{"formula": "the aqueous cleavage of the Ta-N bond of TaO(OH)2-NHTaO(OH)2 (a cluster model of the oxidised surface of a nitride of Ta) by water", "case": "3 further explicit waters, in pure water, hydrolysis", "xc": "r²SCAN-D4/SMD//B3LYP-D4", "remark": "this method missed its lab check; includes the metal's uptake of water; the metal may hold too few waters; forms with a further bridge, which can be much lower, were left out", "relative Gibbs free energy of the Ta–N cleavage TS at 25 °C (separated reactants = 0) [kJ/mol]": -75.5, "Gibbs free energy of the product complex relative to the separated reactants at 25 °C [kJ/mol]": -168.0}
{"formula": "hydroxylated wurtzite ZnO(0001), with 5.6 bridging OH per nm²", "case": "surface O atom (bonded to H and Zn, and to Sn of the adsorbate; 0.7 Å above the adsorbate-free surface's top heavy atom) beside the adsorbed product of the step O-H* + SnI4 → O-SnI3* + HI, coverage 0.92 per nm²", "xc": "r²SCAN+rVV10", "remark": "the slab has an unscreened polarization field; the product may have lower forms", "O-H bond distance [Å]": 0.97, "O-Zn bond distance [Å]": 2.09, "O–Sn(ads) bond length [Å]": 2.06}
{"formula": "an extra Ru atom in amorphous ZnSnO3", "case": "charge +4, mean over cells' lowest sites", "xc": "DFT (r2SCAN)", "remark": "a learned potential made the glass; charge or spin leaves the guest in some cells", "atoms-in-molecules (AIM) charge on Ru [e]": 1.96, "N↑ − N↓ [Bohr magnetons]": 3}
{"formula": "GaAs(100)-(2×2), ending in As-S pairs", "case": "recoil ejection of S from the surface, 0 K, 1.28 nm² cell, one trajectory: S kicked outward along the normal with 7.263 eV, 2 S-Ga and 1 S-As bonds to the surface, 0.35 Å below the topmost atom", "xc": "r²SCAN molecular dynamics", "force on S at 8.2 fs (positive back toward the surface) [eV/Å]": 2.09, "force on S at 17.11 fs (positive back toward the surface) [eV/Å]": 3.09, "force on S at 25.59 fs (positive back toward the surface) [eV/Å]": 3.26, "force on S at 37.97 fs (positive back toward the surface) [eV/Å]": 2.45, "force on S at 53.56 fs (positive back toward the surface) [eV/Å]": 0.87, "force on S at 71.24 fs (positive back toward the surface) [eV/Å]": 0.64}
{"formula": "a shorted capacitor of wurtzite ZnO (0001) between WSi2(110) electrodes", "case": "8 cation planes thick, tetragonal WSi2 strained to fit the film, abrupt single-domain model", "xc": "r²SCAN+rVV10", "remark": "not checked against measurements", "avg. out-of-plane polar cation–anion offset (bulk) [Å]": 0.63}
{"formula": "amorphous InGaZnO4 with 6.9 OH/nm²", "case": "reaction O-Hf(C5H5)(NMe2)2* + H2O → O-Hf(C5H5)(NMe2)(OH)* + HNMe2 (co-reactant's ligand exchange; following O-H* + HfCp(NMe2)3 → O-Hf(C5H5)(NMe2)2* + HNMe2; the grafted Hf is bonded to two O of the surface), A = 1.16 nm² per surface cell", "xc": "transition-state theory on r²SCAN+rVV10", "remark": "this method missed its lab check on barriers; a higher saddle may lie on the way; a lower path may exist; one patch of a glass that a learned potential made; the products lie above the transition state; the saddle may be that of another motion", "log10 k_ads→TS (k in s⁻¹) at 400 °C": 8.6}
{"formula": "Si0.5Ge0.5(100) surface with every dimer capped by OH at Si and H at Ge, on alternating sides of the row", "case": "reaction O-H* + ZnEt2 → O-ZnEt* + C2H6 (first ligand exchange), A = 1.22 nm² per surface cell", "xc": "transition-state theory on ωB97M-V//r²SCAN+rVV10 with a CCSD(T) cluster correction", "remark": "r2SCAN+rVV10 missed its lab check on barriers; one random arrangement of the alloy", "log10 k_ads→TS (k in s⁻¹) at 300 °C": 5.3, "log10 k_ads→TS (k in s⁻¹) at 400 °C": 6.4}
{"formula": "amorphous In-Ga-Zn oxide (In:Ga:Zn = 1:3:6)", "case": "hydroxyl's O at interstitial H (charge +1)", "xc": "LAK with a full core hole on r²SCAN geometries", "remark": "such values missed their lab check; a learned potential made the glass; some sites aren't minima in HSE06; some sites include a lasting rearrangement of the glass", "O K-edge NEXAFS centroid shift scatter (1σ, N = 31 sites) [eV]": 0.23, "O K-edge absorption centroid shift relative to the same atom without the defect, averaged over the 7 sites coordinated by 1 Ga and 1 Zn [eV]": 0.96, "O K-edge absorption centroid shift relative to the same atom without the defect, averaged over the 3 sites coordinated by 1 Ga and 2 Zn [eV]": 0.74, "O K-edge absorption centroid shift relative to the same atom without the defect, averaged over the 3 sites coordinated by 1 In and 1 Zn [eV]": 0.95, "O K-edge absorption centroid shift relative to the same atom without the defect, averaged over the 6 sites coordinated by 1 In and 2 Zn [eV]": 1.04, "centroid shift of the O K-edge X-ray absorption, same atom with versus without the defect, mean over 8 sites bonded to 3 Zn [eV]": 0.94}
{"formula": "Nb4N3", "sg": "I4/mmm", "case": "K in solid solution, element-rich limits at μi = μi(pure element) or where a vacancy formation energy reaches zero, other compounds neglected", "xc": "optB86b-vdW on r²SCAN geometries", "remark": "the same calculation in r2SCAN missed its lab check; this route is in doubt", "Q (V_Nb mechanism, equilibrium, Nb-rich, from the most stable site) [eV]": 5.42, "N-rich equilibrium activation enthalpy of diffusion via V_Nb, with its most stable site as the zero of energy [eV]": 3.41}
{"formula": "hexagonal lanthanum oxide", "case": "C_O, M_tot = 0 μ_B at q = +6, M_tot = 1 μ_B at q = +5, metastable state at q = +6", "xc": "HISS", "remark": "one charge is never the lowest (negative U); an unsure charge correction; such values missed their lab check", "Eem for electron capture at q = +6 (vertical, if radiative) [eV]": 0.79, "Franck-Condon photoionization energy for electron release from charge +5 [eV]": 4.91}
{"formula": "clean Al(111) single-crystal surface", "case": "ordered monolayer of the thiol C6H5F9S (R-SH → RS* + ½ H2, R = 1H,1H,2H,2H-perfluorohexyl), 2.9 molecules per square nanometre, with 1 in the computational cell", "xc": "rev-vdW-DF2", "remark": "this kind of calculation missed its lab check; such changes were mostly too negative; a thicker slab binds a little more weakly", "work function shift ΔΦ on coating [eV]": 0.20}
{"formula": "amorphous SiO2 with a surface OH density of 4.1 nm⁻²", "case": "etch step (*O)SiF3 + HF(g) + MeOH(g) → *OH + CH3OH(g) + SiF4(g) (HF breaking the last Si-O back bond, with MeOH as the proton's relay; once the site has reacted with 2 HF), reaction site: Si, initial bonds to F: 1.56, 1.57 and 1.57 Å, to O: 1.60 Å, bond broken: 1.60 Å, cell area: 1.45 nm²", "xc": "HSE06-D3(BJ)//r²SCAN+rVV10 with a ωB97M-V cluster correction", "remark": "r2SCAN+rVV10 missed its lab check on barriers; a higher saddle may lie on the way; a lower path may exist; one patch of a glass that a learned potential made; one site of one small amorphous model; the saddle covers only a later part of the step; the saddle covers only part of the step; the surface is metastable, as it has a lower form", "reverse barrier height (from an intermediate state) [eV]": 0.59}
{"formula": "SiCl4 adsorbed on the I-precovered (5.6 nm⁻²), Si-terminated (112) surface of tetragonal MoSi2", "case": "in-plane cell area 1.24 nm²", "xc": "optB88-vdW//rev-vdW-DF2", "remark": "the same calculation in rev-vdW-DF2 missed its lab check on clean surfaces; the surface itself rearranges", "E_ads (negative if bound) [eV]": -0.42, "weakening of adsorption relative to the clean surface (positive if weaker) [eV]": 0.09}
{"formula": "amorphous In-Ga mixed oxide with a molar In-to-Ga ratio of 1:5", "case": "O atom (bonded to 1 In and 3 Ga at 1.82 to 2.28 Å), quenched structure 7, no defects", "xc": "DFT (r2SCAN)", "remark": "such values missed their lab check; a learned potential made the glass; the sign means little, as η is near 1", "nuclear quadrupole coupling constant C_Q of ¹⁷O [MHz]": 4.28, "asymmetry parameter η of the electric field gradient tensor": 0.96}
{"formula": "amorphous Ga-Zn mixed oxide with a molar Ga-to-Zn ratio of 2:1", "case": "O atom (neighbours Ga at 1.99 Å (which has 5 O), Zn at 1.99 Å (4 O), Ga at 2.02 Å (5 O), Zn at 2.13 Å (4 O)), defect-free, melt-quenched sample 4, broadened by 1 eV, energy scale aligned to the experimental peak of ZnO", "xc": "r²SCAN with a full core hole", "remark": "not checked against measurements; a learned potential made the glass", "O K-edge absorption cross section at the 1st of 2 peaks [Mb]": 1.56, "O K-edge XAS intensity at the top of peak 2 of 2 (as a cross section) [Mb]": 0.60}
{"formula": "cubic boron arsenide", "case": "C_As–Be_B, energetically preferred configuration in each charge state", "xc": "DD-r²SCAN", "remark": "not checked against measurements", "lowest eigenvalue of the elastic dipole tensor in charge state -1, with the Fermi level at the VBM (positive for lattice expansion) [eV]": -10.3, "intermediate principal component of the defect elastic dipole in charge state -1, Fermi energy at the valence-band maximum, positive for a defect that expands the host [eV]": -8.8, "maximum eigenvalue of the elastic dipole tensor Pij for q = -1 and EF = E_VBM (positive = expansive) [eV]": -8.8}
{"formula": "the reaction CH3OH* → CH3* + OH* on Ir(111) precovered with 1.9 (MeCp) per nm²", "case": "1.61 nm² cell", "xc": "RPBE//rev-vdW-DF2", "forward barrier Ea,fwd, referenced to the adsorbed reactant [eV]": 2.29, "reverse barrier height, Eb,rev, from products at infinite separation on the surface [eV]": 2.14, "TS energy vs. gas-phase reactant [eV]": 2.26}
{"formula": "divanadium nitride", "sg": "P-31m", "case": "Cd_i", "xc": "RPBE on r²SCAN geometries", "remark": "not checked against measurements", "heat of solution of Cd from bulk cadmium [eV]": 7.42}
{"formula": "a single Co adatom on Ti(0001)", "xc": "transition-state theory on PBEsol", "remark": "the same calculation in r2SCAN+rVV10 missed its lab check on barriers; the adatom is metastable, as it's lower once it enters or rearranges the surface; the program warned about an electronic state; functionals disagree on its spin; the prefactor is assumed, and may be tenfold off", "exchange rate per path with a surface atom at 25 °C [s⁻¹]": 5.7e-05, "exchange rate per path with a surface atom at 100 °C [s⁻¹]": 0.13, "exchange rate per path with a surface atom at 250 °C [s⁻¹]": 880, "exchange rate per path with a surface atom at 400 °C [s⁻¹]": 120000}
{"formula": "Si(100)-(2×1), with one OH and one H on each dimer, and every OH on the same side of the row", "case": "S atom (in O2S; bonded to 2 O) of reacted SO2 (inserted into a surface Si-Si bond), coverage 0.85 per nm²", "xc": "PBEsol ΔSCF on r²SCAN+rVV10 geometries", "remark": "its lab check passed, but had no case like this; the surface is metastable, as it has a lower form; other products may be lower; less sure, as electrons probably drifted into a level that the hole pulls down", "BE(S 2p3/2) relative to E_vac of the surface prior to adsorption (single-line experimental calibration) [eV]": 169.22}
{"formula": "amorphous InGaZnO_x (In/Ga/Zn molar ratio 2/1/2)", "case": "O atom (bonded to 2 In and 2 Ga; 3.93 Å from the defect) at interstitial H (charge -1; as a hydroxyl; nearest metals Zn at 2.4 Å, Zn at 2.5 Å, In at 2.7 Å, In at 2.9 Å and In at 3.0 Å)", "xc": "LAK on r²SCAN geometries", "remark": "such values missed their lab check; a learned potential made the glass; it may ionize in a larger cell; metals trap two of the electrons, and in HSE06 such forms are almost never as stable as charge +1; includes a lasting rearrangement of the glass", "nuclear quadrupole coupling constant C_Q of ¹⁷O [MHz]": -3.45}
{"formula": "reaction Ru(EtCp)(dmpd)(g) + 10 O3(g) → Ru(s) + 14 CO2(g) + 8 H2(g) + 2 H2O(g)", "case": "dmpd: 2,4-dimethylpentadienyl", "xc": "r²SCAN+rVV10//rev-vdW-DF2", "remark": "this method missed its lab check, putting depositions too far uphill", "ΔE_elec of reaction [eV]": -75.82, "Gibbs reaction energy at 200 °C, all gases at 1 bar each [eV]": -84.79, "Gibbs reaction energy at 300 °C, all gases at 1 bar each [eV]": -86.45, "Gibbs reaction energy at 400 °C, all gases at 1 bar each [eV]": -88.12}
{"formula": "uncovered (111) face of rhodium", "case": "O atom (bonded to H and C, and to Rh of the surface) of intact adsorbed tBuOH, adsorption density 1.01 nm⁻²", "xc": "r²SCAN on r²SCAN+rVV10 geometries", "O Bader charge (ground state) [e]": -1.16, "final-state partial charge on O from Bader analysis, including the charge of the core hole [e]": -0.80, "increase in the adsorbate's Bader electron population with the core hole (an overestimate of the charge transfer)": 0.42}
{"formula": "SiH3Br* dissociation to SiH3* + Br* over Si-terminated HfSi(210) (lattice constants b < c < a)", "xc": "optB88-vdW//rev-vdW-DF2", "remark": "not checked against measurements", "ΔE_rxn (species adsorbed separately) [eV]": -0.39}
{"formula": "YCoSi2", "sg": "Cmcm", "xc": "RPBE + Boltzmann transport", "remark": "the same calculation in r2SCAN missed its lab check", "phonon-limited electrical resistivity along a at 673 K [micro-ohm cm]": 55.2, "phonon-limited electrical resistivity along b at 673 K [micro-ohm cm]": 188, "electrical resistivity due to phonon scattering at 673 K, current along c [micro-ohm cm]": 42.4, "phonon-limited electrical resistivity at 673 K, averaged over directions [micro-ohm cm]": 63.8}
{"formula": "amorphous In-Ga mixed oxide with a molar In-to-Ga ratio of 2:1", "case": "O atom (bonded to 1 In and 2 Ga; 2.55 Å from the defect) at an O vacancy holding one H (charge -1; as H on metal; the missing O was bonded to 4 In; nearest metals In at 2.1 Å, In at 2.2 Å, In at 2.3 Å, In at 2.4 Å and Ga at 2.7 Å)", "xc": "LAK on r²SCAN geometries", "remark": "such values missed their lab check; a learned potential made the glass; it may ionize in a larger cell; metals trap two of the electrons, and in HSE06 such forms are almost never as stable as charge +1", "nuclear quadrupole coupling constant C_Q of ¹⁷O [MHz]": 4.98}
{"formula": "c-boron nitride", "case": "Ti_B, charge 0, spin 1/2, about D2d symmetry, nucleus: B with 4 N at 1.56 Å, 3.62 Å from the atom with the most spin, mean of 2 alike", "xc": "r²SCAN on HSE06 geometries", "boron-11 quadrupole coupling constant (QCC) [MHz]": -0.05, "atomic spin population (Voronoi partitioning) [electrons]": 0.000}
{"formula": "V_O+NH defect near the interface of orthorhombic-phase Hf0.5Zr0.5O2(100) on amorphous SiO2", "case": "0.3 Å beyond interface 1, inside orthorhombic Hf0.5Zr0.5O2", "xc": "hybrid DFT (HSE06)", "remark": "one site in one model; the passivant doesn't stay bonded at the defect; includes a wider rearrangement of the stack; its depth differs with its charge; not checked against measurements", "binding energy (positive if bound) relative to a free NH radical (Fermi level at the VBM of orthorhombic Hf0.5Zr0.5O2) [eV]": 7.92}
{"formula": "Si–Si bond oxidation in SiF3-SiH3 (Si cluster model) by aqueous ClO⁻", "case": "3 additional explicit water molecules, 1 M etchant, stepwise oxidation", "xc": "ωB97M-V/SMD//B3LYP-D4", "remark": "this method missed its lab check; only the oxidant's O transfer was searched, and its Cl transfer may be much faster", "activation free energy at 25 °C (largest rise from the reactants or any earlier minimum) [kJ/mol]": 60.2, "log10(k_Eyring/s⁻¹) per bond at 25 °C with 1 mol/L etchant": 2.2}
{"formula": "amorphous SnO2 network", "case": "reaction Sn-O + HCl → Sn-Cl + H-O of one molecule with one Sn-O bond, for one representative 2.07 Å Sn–O bond, attacked Sn coordinated by 5 O, leaving O by 3 Sn, at 113° and 128° to the breaking bond", "xc": "PBE0-D3(BJ) on r²SCAN+rVV10 geometries", "remark": "a learned potential made the glass; the molecule falls apart with no barrier; the attacked bond doesn't fully break", "theoretical zone-center band gap of the reacted supercell [eV]": 2.74}
{"formula": "amorphous form of Ga2O3", "case": "O atom (bonded to 4 Ga; 3.48 Å from the defect) at interstitial H (charge -1; as H on metal; nearest metals Ga at 1.6 Å, Ga at 2.8 Å, Ga at 2.9 Å, Ga at 3.0 Å and Ga at 3.2 Å)", "xc": "DFT (r2SCAN)", "remark": "such values missed their lab check; a learned potential made the glass; usually not the lowest form at this charge; the sign means little, as η is near 1", "nuclear quadrupole coupling constant C_Q of ¹⁷O [MHz]": -2.66, "asymmetry parameter η of the electric field gradient tensor": 0.91}
{"formula": "reaction Al(N(CH3)2)Br* → Al(N(CH3)2)* + Br* on Al-terminated D023-ZrAl3(110)", "xc": "harmonic transition-state theory on RPBE//rev-vdW-DF2", "log10 of the forward rate constant in s⁻¹ at 200 °C": 7.1, "log10 of the forward rate constant in s⁻¹ at 300 °C": 8.1, "log10 of the forward rate constant in s⁻¹ at 400 °C": 8.7, "log₁₀(k_−1/s⁻¹), reverse step, per site with θ = 1 for each reacting adsorbate, T = 300 °C": 11.0}